HSE06 on r2SCAN+rVV10 geometries gives vacancy-containing ZrO$_2$, antipolar o-phase (Pbca), 3.12% of O lattice sites unoccupied without compensation (variable-cell relaxation to zero stress, Zr$_{32}$O$_{62}$ supercell) (remark: not checked against measurements) an energy of the highest filled state with respect to the polar Pca2_1 phase's, with the anions as the alignment reference of 0.14 eV and a CBO with respect to the polar Pca21 phase, aligned at the anions of -0.15 eV. HSE06 on r2SCAN+rVV10 geometries predicts that charge-compensated Mo-doped monoclinic Hf$_{0.5}$Zr$_{0.5}$O$_2$ (P21/c) with Mo on 12.5% of the metal sites and metal vacancies on 6.25% of the metal sites (cell and ions relaxed to zero stress, single Zr$_{14}$Hf$_{12}$Mo$_4$O$_{64}$ SQS cell) (remark: not checked against measurements) has an energy of the highest filled state with respect to the polar Pca2_1 phase's, with the anions as the alignment reference of -0.02 eV and a CBO with respect to the polar Pca21 phase, aligned at the anions of -0.11 eV. HSE06 on r2SCAN+rVV10 geometries gives P42/nmc Hf$_{0.5}$Zr$_{0.5}$O$_2$ containing 3.12% uncompensated V_O per O site (cell and ions relaxed to zero stress, single Hf$_{16}$Zr$_{16}$O$_{62}$ SQS cell) (remark: not checked against measurements) an energy of the highest filled state with respect to the polar Pca2_1 phase's, with the anions as the alignment reference of 0.52 eV and a CBO with respect to the polar Pca21 phase, aligned at the anions of 0.08 eV. HSE06 on r2SCAN+rVV10 geometries predicts that the antipolar Pbca polymorph of ZrO$_2$ co-substituted with gallium (3.12% of metal sites) and scandium (3.12% of metal sites) and compensated by oxygen vacancies (1.56% of oxygen sites) (cell and ions relaxed to zero stress, single Zr$_{30}$GaScO$_{63}$ SQS cell) (remark: not checked against measurements) has an energy of the highest filled state with respect to the polar Pca2_1 phase's, with the anions as the alignment reference of -0.12 eV and a CBO with respect to the polar Pca21 phase, aligned at the anions of 0.05 eV. HSE06 on r2SCAN+rVV10 geometries gives tetragonal P42/nmc HfO$_2$ with Ni substituting 3.12% of the cation sites and charge-compensating vacancies on 1.56% of the O sites (cell and ions relaxed to zero stress, single Hf$_{31}$NiO$_{63}$ SQS cell) (remark: not checked against measurements; the tetragonal cell is distorted, and is tetragonal only on average) an energy of the highest filled state with respect to the polar Pca2_1 phase's, with the anions as the alignment reference of 0.08 eV and a CBO with respect to the polar Pca21 phase, aligned at the anions of 0.65 eV. HSE06 on r2SCAN+rVV10 geometries predicts that lanthanum and niobium co-doped tetragonal-phase HfO$_2$ (P42/nmc), at 6.25% and 6.25% of cation sites, respectively (cell and ions relaxed to zero stress, single Hf$_{28}$La$_2$Nb$_2$O$_{64}$ SQS cell) (remark: not checked against measurements; the tetragonal cell is distorted, and is tetragonal only on average) has an energy of the highest filled state with respect to the polar Pca2_1 phase's, with the anions as the alignment reference of -0.04 eV and a CBO with respect to the polar Pca21 phase, aligned at the anions of 0.19 eV. HSE06 on r2SCAN+rVV10 geometries gives tetragonal (P42/nmc) Hf0.5Zr0.5O2 with Pb on 9.38% of the cation sites and compensating vacancies on 4.69% of the O sites (stress-free, one quasi-random Zr15Hf14Pb3O61 cell) (remark: not checked against measurements; the tetragonal cell is distorted, and is tetragonal only on average) an energy of the highest filled state with respect to the polar Pca2_1 phase's, with the anions as the alignment reference of 0.27 eV and a CBO with respect to the polar Pca21 phase, aligned at the anions of 0.57 eV. HSE06 on r2SCAN+rVV10 geometries predicts that tetragonal (P42/nmc) ZrO$_2$ co-doped with Y on 6.25% and Ce on 3.12% of the cation sites, with compensating vacancies on 1.56% of the O sites (cell and ions relaxed to zero stress, single Zr$_{29}$Y$_2$CeO$_{63}$ SQS cell) (remark: not checked against measurements) has an energy of the highest filled state with respect to the polar Pca2_1 phase's, with the anions as the alignment reference of -0.15 eV and a CBO with respect to the polar Pca21 phase, aligned at the anions of 0.34 eV. HSE06 on r2SCAN+rVV10 geometries predicts that antipolar orthorhombic (Pbca) ZrO2 with Sn on 12.5% of the cation sites (stress-free, one quasi-random Zr28Sn4O64 cell) (remark: not checked against measurements) has an energy of the highest filled state with respect to the polar Pca2_1 phase's, with the anions as the alignment reference of -0.11 eV and a CBO with respect to the polar Pca21 phase, aligned at the anions of -0.14 eV. HSE06 on r2SCAN+rVV10 geometries gives Ce-doped t-ZrO$_2$ (P42/nmc, 25% Ce on cation sites) (cell and ions relaxed to zero stress, single Zr$_{24}$Ce$_8$O$_{64}$ SQS cell) (remark: not checked against measurements; the polar phase is strongly distorted) an energy of the highest filled state with respect to the polar Pca2_1 phase's, with the anions as the alignment reference of -0.15 eV and a CBO with respect to the polar Pca21 phase, aligned at the anions of 0.04 eV. HSE06 on r2SCAN+rVV10 geometries gives Hf$_{0.5}$Zr$_{0.5}$O$_2$ in the monoclinic P21/c phase, Gd substituting on 3.12% of cation sites and F on 1.56% of anion sites (cell and ions relaxed to zero stress, single Zr$_{16}$Hf$_{15}$GdO$_{63}$F SQS cell) (remark: not checked against measurements; 4f levels left out) an energy of the highest filled state with respect to the polar Pca2_1 phase's, with the anions as the alignment reference of 0.01 eV and a CBO with respect to the polar Pca21 phase, aligned at the anions of -0.27 eV. HSE06 on r2SCAN+rVV10 geometries predicts that Hf$_{0.5}$Zr$_{0.5}$O$_2$ in the antipolar Pbca phase with Ge substituting on 6.25% of cation sites and uncompensated V_O on 1.56% of O sites (cell and ions relaxed to zero stress, single Hf$_{15}$Zr$_{15}$Ge$_2$O$_{63}$ SQS cell) (remark: not checked against measurements) has an energy of the highest filled state with respect to the polar Pca2_1 phase's, with the anions as the alignment reference of 0.04 eV and a CBO with respect to the polar Pca21 phase, aligned at the anions of 0.22 eV. HSE06 on r2SCAN+rVV10 geometries predicts that tetragonal P42/nmc Hf$_{0.5}$Zr$_{0.5}$O$_2$ with Y substituting 18.8% of the cation sites and charge-compensating vacancies on 4.69% of the O sites (cell and ions relaxed to zero stress, single Hf$_{13}$Zr$_{13}$Y$_6$O$_{61}$ SQS cell) (remark: not checked against measurements; the polar phase is strongly distorted; a more distorted form of the stress-free polar phase is lower; the tetragonal cell is distorted, and is tetragonal only on average; nearer to cubic than to tetragonal) has an energy of the highest filled state with respect to the polar Pca2_1 phase's, with the anions as the alignment reference of -0.06 eV and a CBO with respect to the polar Pca21 phase, aligned at the anions of 0.17 eV. HSE06 on r2SCAN+rVV10 geometries gives the antipolar Pbca polymorph of Hf$_{0.5}$Zr$_{0.5}$O$_2$ co-substituted with gadolinium (12.5% of metal sites) and germanium (6.25% of metal sites) and compensated by oxygen vacancies (3.12% of oxygen sites) (cell and ions relaxed to zero stress, single Hf$_{13}$Zr$_{13}$Gd$_4$Ge$_2$O$_{62}$ SQS cell) (remark: not checked against measurements; 4f levels left out) an energy of the highest filled state with respect to the polar Pca2_1 phase's, with the anions as the alignment reference of -0.01 eV and a CBO with respect to the polar Pca21 phase, aligned at the anions of 0.02 eV. HSE06 on r2SCAN+rVV10 geometries predicts that m-HfO$_2$ (space group P21/c) with substitutional La at 3.12% and Al at 3.12% of cation sites plus charge-compensating vacancies at 1.56% of O sites (cell and ions relaxed to zero stress, single Hf$_{30}$LaAlO$_{63}$ SQS cell) (remark: not checked against measurements) has an energy of the highest filled state with respect to the polar Pca2_1 phase's, with the anions as the alignment reference of 0.07 eV and a CBO with respect to the polar Pca21 phase, aligned at the anions of -0.15 eV. HSE06 on r2SCAN+rVV10 geometries predicts that non-polar orthorhombic (Pbcn) Hf0.5Zr0.5O2 with Ge on 3.12% of the cation sites (stress-free, one quasi-random Zr16Hf15GeO64 cell) (remark: not checked against measurements) has an energy of the highest filled state with respect to the polar Pca2_1 phase's, with the anions as the alignment reference of -0.38 eV and a CBO with respect to the polar Pca21 phase, aligned at the anions of -0.12 eV. HSE06 on r2SCAN+rVV10 geometries gives tetragonal P42/nmc HfO$_2$ with Lu substituting 18.8% of the cation sites and charge-compensating vacancies on 4.69% of the O sites (cell and ions relaxed to zero stress, single Hf$_{26}$Lu$_6$O$_{61}$ SQS cell) (remark: not checked against measurements; the polar phase is strongly distorted; a more distorted form of the stress-free polar phase is lower; the tetragonal cell is distorted, and is tetragonal only on average; nearer to cubic than to tetragonal) an energy of the highest filled state with respect to the polar Pca2_1 phase's, with the anions as the alignment reference of 0.04 eV and a CBO with respect to the polar Pca21 phase, aligned at the anions of 0.26 eV. HSE06 on r2SCAN+rVV10 geometries predicts that ZrO$_2$ in the orthorhombic Pbcn structure with 6.25% Sc and 6.25% Ta substitution on the cation sublattice (cell and ions relaxed to zero stress, single Zr$_{28}$Sc$_2$Ta$_2$O$_{64}$ SQS cell) (remark: not checked against measurements) has an energy of the highest filled state with respect to the polar Pca2_1 phase's, with the anions as the alignment reference of -0.34 eV and a CBO with respect to the polar Pca21 phase, aligned at the anions of 0.18 eV. HSE06 on r2SCAN+rVV10 geometries predicts that antipolar orthorhombic (Pbca) HfO$_2$ where W fills 12.5% and charge-compensating vacancies fill 6.25% of the cation sites (cell and ions relaxed to zero stress, single Hf$_{26}$W$_4$O$_{64}$ SQS cell) (remark: not checked against measurements) has an energy of the highest filled state with respect to the polar Pca2_1 phase's, with the anions as the alignment reference of 0.02 eV and a CBO with respect to the polar Pca21 phase, aligned at the anions of -0.40 eV. HSE06 on r2SCAN+rVV10 geometries predicts that m-Hf$_{0.5}$Zr$_{0.5}$O$_2$ (space group P21/c) with substitutional Gd at 12.5% and Si at 6.25% of cation sites plus charge-compensating vacancies at 3.12% of O sites (cell and ions relaxed to zero stress, single Hf$_{13}$Zr$_{13}$Gd$_4$Si$_2$O$_{62}$ SQS cell) (remark: not checked against measurements; a more distorted form of the stress-free polar phase is lower; 4f levels left out) has an energy of the highest filled state with respect to the polar Pca2_1 phase's, with the anions as the alignment reference of 0.10 eV and a CBO with respect to the polar Pca21 phase, aligned at the anions of -0.19 eV. HSE06 on r2SCAN+rVV10 geometries gives aluminum- and fluorine-doped tetragonal ZrO$_2$ (space group P42/nmc) with Al on 3.12% of the cation sites and F on 1.56% of the anion sites (cell and ions relaxed to zero stress, single Zr$_{31}$AlO$_{63}$F SQS cell) (remark: not checked against measurements) an energy of the highest filled state with respect to the polar Pca2_1 phase's, with the anions as the alignment reference of -0.14 eV and a CBO with respect to the polar Pca21 phase, aligned at the anions of 0.02 eV. HSE06 on r2SCAN+rVV10 geometries predicts that tetragonal (P42/nmc) ZrO2 with Y on 3.12% of the cation sites and F on 1.56% of the anion sites (stress-free, one quasi-random Zr31YO63F cell) (remark: not checked against measurements) has an energy of the highest filled state with respect to the polar Pca2_1 phase's, with the anions as the alignment reference of -0.17 eV and a CBO with respect to the polar Pca21 phase, aligned at the anions of -0.01 eV. HSE06 on r2SCAN+rVV10 geometries gives monoclinic (P21/c) ZrO2 with Gd on 6.25% of the cation sites and compensating vacancies on 1.56% of the O sites (stress-free, one quasi-random Zr30Gd2O63 cell) (remark: not checked against measurements; 4f levels left out) an energy of the highest filled state with respect to the polar Pca2_1 phase's, with the anions as the alignment reference of 0.01 eV and a CBO with respect to the polar Pca21 phase, aligned at the anions of 0.15 eV. HSE06 on r2SCAN+rVV10 geometries gives lutetium and niobium co-doped tetragonal-phase ZrO$_2$ (P42/nmc), at 3.12% and 3.12% of cation sites, respectively (cell and ions relaxed to zero stress, single Zr$_{30}$LuNbO$_{64}$ SQS cell) (remark: not checked against measurements) an energy of the highest filled state with respect to the polar Pca2_1 phase's, with the anions as the alignment reference of -0.17 eV and a CBO with respect to the polar Pca21 phase, aligned at the anions of 0.13 eV.